{"compound": "Bi4In2LaBa2", "space_group": "#12", "method": "r2SCAN+rVV10", "E_form [eV/atom]": -0.81}
{"compound": "Pd6Ca2As", "space_group": "#166", "method": "r2SCAN", "E_form [eV/atom]": -0.72}
{"compound": "InPd5La12", "space_group": "#71", "method": "r2SCAN", "E_form [eV/atom]": -0.55}
{"compound": "Sn2Al3NiLa3", "space_group": "#189", "method": "r2SCAN", "E_form [eV/atom]": -0.64}
{"compound": "Al4Co5Cr", "space_group": "#123", "method": "r2SCAN", "E_form [eV/atom]": -0.39}
{"compound": "Zn2RuLa5", "space_group": "#55", "method": "r2SCAN", "E_form [eV/atom]": -0.28}
{"compound": "Al2LaSr2Sb4", "space_group": "#12", "method": "r2SCAN+rVV10", "E_form [eV/atom]": -0.85}
{"compound": "Zn2Rh4ZrMg", "space_group": "#123", "method": "r2SCAN", "E_form [eV/atom]": -0.69}